Computed values

## RhHfLa in P4/nmm
r2SCAN results
maximum ρλ over the transport axes: 12.8 ×10⁻¹⁶ Ω m²

## HfVAl2 in P4/mmm
r2SCAN results
maximum ρλ over the transport axes: 19.5 ×10⁻¹⁶ Ω m²

## Co₂La₅ in C2/c
r2SCAN results
maximum ρλ over the transport axes: 46.0 ×10⁻¹⁶ Ω m²

## Y6BiAs2Te3 in C2/m
r2SCAN+rVV10 results
maximum ρλ over the transport axes: 52.2 ×10⁻¹⁶ Ω m²

## CdBeZr in Cmcm
r2SCAN results
maximum ρλ over the transport axes: 65.2 ×10⁻¹⁶ Ω m²

## SrPdAgSb2 in I-4m2
r2SCAN+rVV10 results
maximum ρλ over the transport axes: 23.7 ×10⁻¹⁶ Ω m²

## In₂Ag₂Sr in C2/m
r2SCAN results
maximum ρλ over the transport axes: 19.5 ×10⁻¹⁶ Ω m²

## Ga7Al3 in P-1
r2SCAN results
maximum ρλ over the transport axes: 10.7 ×10⁻¹⁶ Ω m²